First-principles data

| compound | system | functional | summed spin population Σρ(Al) [electrons] | summed spin population Σρ(Bi) [electrons] | summed spin population Σρ(O) [electrons] |
|---|---|---|---|---|---|
| corundum (Al2O3) | substitutional Bi impurity at the Al site, +1 charge state, S = 1/2, symmetry close to C3 | HSE06 | -0.01 | 0.25 | 0.76 |